* MgCoRuGe (F-43m, No. 216): r²SCAN σ_abs/V for a small spherical nanoparticle in water at λ = 400–700 nm 19 μm²/μm³, σ_abs/V for a small spherical nanoparticle in water at λ = 700–1350 nm 5.5 μm²/μm³
* Sc2Mg3Pt4 (C2/m, No. 12): r²SCAN σ_abs/V for a small spherical nanoparticle in water at λ = 400–700 nm 24 μm²/μm³, σ_abs/V for a small spherical nanoparticle in water at λ = 700–1350 nm 3.7 μm²/μm³
* LaMg8Ni4 (I4/mmm, No. 139): r²SCAN σ_abs/V for a small spherical nanoparticle in water at λ = 400–700 nm 17 μm²/μm³, σ_abs/V for a small spherical nanoparticle in water at λ = 700–1350 nm 5.2 μm²/μm³
* Pa2NiC2 (I4/mmm, No. 139): r²SCAN σ_abs/V for a small spherical nanoparticle in water at λ = 400–700 nm 11 μm²/μm³, σ_abs/V for a small spherical nanoparticle in water at λ = 700–1350 nm 6.4 μm²/μm³
* Mn2Sn (P63/mmc, No. 194): r²SCAN σ_abs/V for a small spherical nanoparticle in water at λ = 400–700 nm 16 μm²/μm³, σ_abs/V for a small spherical nanoparticle in water at λ = 700–1350 nm 4.5 μm²/μm³
* Ba2Pd3PtSb4 (P-4m2): r²SCAN σ_abs/V for a small spherical nanoparticle in water at λ = 400–700 nm 25 μm²/μm³, σ_abs/V for a small spherical nanoparticle in water at λ = 700–1350 nm 7.9 μm²/μm³
* YMg2S3 (P-3m1, No. 164): r²SCAN σ_abs/V for a small spherical nanoparticle in water at λ = 400–700 nm 5.3 μm²/μm³, σ_abs/V for a small spherical nanoparticle in water at λ = 700–1350 nm 21 μm²/μm³
* Ca3ZnAl4 (Pmmn, No. 59): r²SCAN σ_abs/V for a small spherical nanoparticle in water at λ = 400–700 nm 15 μm²/μm³, σ_abs/V for a small spherical nanoparticle in water at λ = 700–1350 nm 4.3 μm²/μm³
* Sc4Co3Ga16 (P4/mmm, No. 123): r²SCAN σ_abs/V for a small spherical nanoparticle in water at λ = 400–700 nm 10 μm²/μm³, σ_abs/V for a small spherical nanoparticle in water at λ = 700–1350 nm 3.5 μm²/μm³
* BaIr2Zn3 (Cmcm): r²SCAN σ_abs/V for a small spherical nanoparticle in water at λ = 400–700 nm 25 μm²/μm³, σ_abs/V for a small spherical nanoparticle in water at λ = 700–1350 nm 5.6 μm²/μm³
* Pd6Au5Al (Cmmm, No. 65): r²SCAN σ_abs/V for a small spherical nanoparticle in water at λ = 400–700 nm 20 μm²/μm³, σ_abs/V for a small spherical nanoparticle in water at λ = 700–1350 nm 4.8 μm²/μm³
* BaAuBi3 (Pmn21, No. 31): r2SCAN+rVV10 σ_abs/V for a small spherical nanoparticle in water at λ = 400–700 nm 16 μm²/μm³, σ_abs/V for a small spherical nanoparticle in water at λ = 700–1350 nm 5.0 μm²/μm³
* Mn2GaGe (I4mm): r²SCAN σ_abs/V for a small spherical nanoparticle in water at λ = 400–700 nm 12 μm²/μm³, σ_abs/V for a small spherical nanoparticle in water at λ = 700–1350 nm 4.3 μm²/μm³
* Fe4Rh (I4/m, No. 87): r²SCAN σ_abs/V for a small spherical nanoparticle in water at λ = 400–700 nm 14 μm²/μm³, σ_abs/V for a small spherical nanoparticle in water at λ = 700–1350 nm 5.0 μm²/μm³
* ScMgPd2Al2 (P-3m1, No. 164): r²SCAN σ_abs/V for a small spherical nanoparticle in water at λ = 400–700 nm 23 μm²/μm³, σ_abs/V for a small spherical nanoparticle in water at λ = 700–1350 nm 5.4 μm²/μm³
* SrY2Au2 (P4/mbm): r²SCAN σ_abs/V for a small spherical nanoparticle in water at λ = 400–700 nm 36 μm²/μm³, σ_abs/V for a small spherical nanoparticle in water at λ = 700–1350 nm 5.8 μm²/μm³
* La6RuRhPt2 (R3, No. 146): r²SCAN σ_abs/V for a small spherical nanoparticle in water at λ = 400–700 nm 16 μm²/μm³, σ_abs/V for a small spherical nanoparticle in water at λ = 700–1350 nm 5.6 μm²/μm³
* YMg3Cu3 (P63/m): r²SCAN σ_abs/V for a small spherical nanoparticle in water at λ = 400–700 nm 19 μm²/μm³, σ_abs/V for a small spherical nanoparticle in water at λ = 700–1350 nm 3.3 μm²/μm³
* SrZnSn (P63/mmc, No. 194): r²SCAN σ_abs/V for a small spherical nanoparticle in water at λ = 400–700 nm 16 μm²/μm³, σ_abs/V for a small spherical nanoparticle in water at λ = 700–1350 nm 2.8 μm²/μm³
* Ca4Pd3Ag (P4/mmm, No. 123): r²SCAN σ_abs/V for a small spherical nanoparticle in water at λ = 400–700 nm 40 μm²/μm³, σ_abs/V for a small spherical nanoparticle in water at λ = 700–1350 nm 3.2 μm²/μm³
* ordered TiGe0.25Si0.75 (P21/m, No. 11): r²SCAN σ_abs/V for a small spherical nanoparticle in water at λ = 400–700 nm 16 μm²/μm³, σ_abs/V for a small spherical nanoparticle in water at λ = 700–1350 nm 5.3 μm²/μm³
* ordered Mg1.5Zn0.5Pt (Cmmm, No. 65): r²SCAN σ_abs/V for a small spherical nanoparticle in water at λ = 400–700 nm 18 μm²/μm³, σ_abs/V for a small spherical nanoparticle in water at λ = 700–1350 nm 2.1 μm²/μm³
* TiNi3Pt4 (I4/mmm, No. 139): r²SCAN σ_abs/V for a small spherical nanoparticle in water at λ = 400–700 nm 9.6 μm²/μm³, σ_abs/V for a small spherical nanoparticle in water at λ = 700–1350 nm 3.3 μm²/μm³
* ZrTaCu2Ge4 (P4mm, No. 99): r²SCAN σ_abs/V for a small spherical nanoparticle in water at λ = 400–700 nm 11 μm²/μm³, σ_abs/V for a small spherical nanoparticle in water at λ = 700–1350 nm 3.2 μm²/μm³
* Y2Cu7 (R-3m, No. 166): r²SCAN σ_abs/V for a small spherical nanoparticle in water at λ = 400–700 nm 26 μm²/μm³, σ_abs/V for a small spherical nanoparticle in water at λ = 700–1350 nm 4.1 μm²/μm³
* Ba2PdAs2 (C2/m, No. 12): r2SCAN+rVV10 σ_abs/V for a small spherical nanoparticle in water at λ = 400–700 nm 15 μm²/μm³, σ_abs/V for a small spherical nanoparticle in water at λ = 700–1350 nm 7.3 μm²/μm³
* Nb5Se4 (I4/m): r²SCAN σ_abs/V for a small spherical nanoparticle in water at λ = 400–700 nm 15 μm²/μm³, σ_abs/V for a small spherical nanoparticle in water at λ = 700–1350 nm 5.9 μm²/μm³
* YBC (C2/m, No. 12): r²SCAN σ_abs/V for a small spherical nanoparticle in water at λ = 400–700 nm 22 μm²/μm³, σ_abs/V for a small spherical nanoparticle in water at λ = 700–1350 nm 11 μm²/μm³
* Sr3MgIr8 (R3m, No. 160): r²SCAN σ_abs/V for a small spherical nanoparticle in water at λ = 400–700 nm 12 μm²/μm³, σ_abs/V for a small spherical nanoparticle in water at λ = 700–1350 nm 2.6 μm²/μm³
* TaV3C2As2 (P3m1): r²SCAN σ_abs/V for a small spherical nanoparticle in water at λ = 400–700 nm 14 μm²/μm³, σ_abs/V for a small spherical nanoparticle in water at λ = 700–1350 nm 4.6 μm²/μm³
* VCrB4 (Immm, No. 71): r²SCAN σ_abs/V for a small spherical nanoparticle in water at λ = 400–700 nm 15 μm²/μm³, σ_abs/V for a small spherical nanoparticle in water at λ = 700–1350 nm 5.2 μm²/μm³
* SrPd4Ag2 (I4/mmm, No. 139): r²SCAN σ_abs/V for a small spherical nanoparticle in water at λ = 400–700 nm 20 μm²/μm³, σ_abs/V for a small spherical nanoparticle in water at λ = 700–1350 nm 7.7 μm²/μm³